Simulation summary

Within r2SCAN+rVV10, a (010) slab of divanadium pentoxide (around 12 Å in thickness) is found to have an ionization energy of 7.0 eV. Within r2SCAN, the (10-10) surface of wurtzite Si0.5Ge0.5 (space group P6_3mc) (H-passivated thin film, t = 6.8 Å) is found to have an ionization energy of 4.7 eV. The (110) surface of Ge2N2O (space group Cmc21) (19.7 Å film) was studied in optB86b-vdW, where its ionization energy equals 6.7 eV. Within HSE06@PBE, the (10-10) surface of LuF3 (space group P-3m1) (6.6 Å film) is found to have an ionization energy of 11.4 eV. The (11-20) surface of BeGePAs (space group R3m) (7.5 Å thick) was studied in PBEsol, where its ionization energy equals 5.1 eV. The (11-20) surface of ordered Ga0.75Al0.25As (space group R3m) (4.0 Å thick) was studied in PBEsol, where its ionization energy equals 5.3 eV. The (10-10) surface of wurtzite mercury(II) sulfide (3.6 Å thick) was studied in PBEsol, where its ionization energy equals 5.4 eV. As measured, HgS (phase not stated) has an ionisation energy of 5.9 eV (photoelectric threshold). A neutral gallium-on-indium antisite (Ga_In) in a sheet of ordered In0.5Ga0.5S (periodic cell with 36 atoms) was studied in PBE (remark: doubtful), where its ionization energy equals 6.2 eV.